DFT results

Task: estimate the r2SCAN+rVV10 result for CrSbS3 (P21/m).
Answer: 3d-projected electron count per Cr site in the occupied bands 4.7, occupied Cr 3d band center relative to the valence band maximum -2.96 eV, 5s-projected electron count per Sb site in the occupied bands 1.8, occupied Sb 5s band center relative to the valence band maximum -9.08 eV, 5p-projected electron count per Sb site in the occupied bands 2.4 and 3p-projected electron count per S site in the occupied bands 4.6

Q: What does r2SCAN+rVV10 give for Sr3Si2As4 (C2/c)?
A: The 3p-projected electron count per Si site in the occupied bands is 2.5, the 4s-projected electron count per As site in the occupied bands is 1.7, the occupied As 4s band center relative to the valence band maximum is -9.84 eV, the 4p-projected electron count per As site in the occupied bands is 4.4 and the occupied As 4p band center relative to the valence band maximum is -1.70 eV.